Calculated properties

At the r2SCAN level, SrTi2F10 in C2/c shows a minimum titanium–fluorine bond distance d_min of 1.82 Å and a minimum strontium–fluorine bond distance d_min of 2.52 Å.

At the r2SCAN level, LiSmSn in P63mc shows a minimum lithium–tin bond distance d_min of 2.73 Å and a minimum lithium–samarium bond distance d_min of 3.16 Å.